{"compound": "wurtzite gallium(III) nitride", "space_group": "P63mc, #186", "system": "point defect Ca_Ga, charge 0, spin 1/2, about Cs symmetry, nucleus: Ga with 4 N at 1.93 to 1.95 Å, 3.38 Å from the atom with the most spin", "method": "PBEsol on HSE06 geometries", "remark": "the isotropic part lacks core polarization", "A_iso(⁶⁹Ga) [MHz]": -14.7, "axial hyperfine coupling constant b of ⁶⁹Ga (with A∥ = a + 2b) [MHz]": 0.56}